Simulation summary

Crystal  Symmetry  Functional  Bulk modulus K [GPa]
Pb₇GdTh₈SeCl₄₇  #1  r2SCAN+rVV10  26
NaTh₂Ga₂Ge₂N₂  #166  r2SCAN+rVV10  65
Nb₁₀Ge₇  #162  r2SCAN  186
CuTcO₄  #2  r2SCAN  116
PrPt  #62  r2SCAN  98
n = 2 Ruddlesden–Popper Sr₃Ti₂O₇  -  r2SCAN  154
Li₂PdSn  #216  r2SCAN  72
Zr2TaRe3  R-3m  r2SCAN  238
Zn₂AlVN₄  #7  r2SCAN  182
Lu₅Ir₄Ge₁₀  #127  r2SCAN  133
dicopper tin trisulfide  #9  r2SCAN+rVV10  78
AgAsS  #62  r2SCAN  53
HgMoTe₂  #194  r2SCAN+rVV10  34
Sr₃Mg₅Se₈  #166  r2SCAN+rVV10  58
LiAgInAlO₄  #11  r2SCAN  128
Nb₅Ge₃  #99  r2SCAN  169
Mo₂CoAs₃  #62  r2SCAN  137
Tb₄Zr₂N₅  #12  r2SCAN  169
Cs₆W₂O₉  #225  r2SCAN  23
Y₂Cu₂O₅  #33  r2SCAN+U  130
Pt₁₁Ge₆  #115  r2SCAN  180
AlReO₄  #14  r2SCAN  271
Ti₅Au₄  #12  r2SCAN  145
NbCo₂Zn  #225  r2SCAN  179
Al2WO6  P321  r2SCAN+U  223
Bi₂O₂(SO₃)  #1  r2SCAN+rVV10  56
DyPaO₄  #166  r2SCAN  205
CuMn₂GaO₆  #15  r2SCAN+U  97
Mg₁₅Si  #187  r2SCAN  42
Ba₂YO₃  #164  r2SCAN+rVV10  102
ScTc4Ge2  Pnnm  PBEsol  219
La₂MnNbO₆  #14  r2SCAN  157